First-principles data

| Crystal | Space group | System | Theory | Remark | Defect–defect interaction energy (negative if attractive) [eV] |
|---|---|---|---|---|---|
| Ni10Co2Fe3Mn | Pmm2 | far pair | LDA | doubtful: it includes the strain energy of another functional's geometry | -0.103 |